Simulation summary

Task: estimate the HSEsol result for a neutral H interstitial defect in WZ aluminum arsenide (cell size N_atoms = 36).
Answer: theoretical largest spacing between adjacent energy levels near the Fermi level 2.034 eV, theoretical HOMO-LUMO energy gap ΔE_HL 0.082 eV, total magnetic moment per cell 1 μ_B and maximum atom-resolved spin moment 0.065 μ_B
As measured, undoped AlAs (zincblende, F-43m) has a band gap of 2.15 eV (300 K, indirect).